| Compound | Symmetry | Theory | Mean atomic volume at room temperature (r²SCAN, lattice vibrations included) [A^3/atom] |
|---|---|---|---|
| Be2GeO4 | I-4 | r2SCAN, at 300 K with vibrations | 9.20 |
| ScTiCoZn | F-43m, #216 | r2SCAN, at 300 K with vibrations | 15.91 |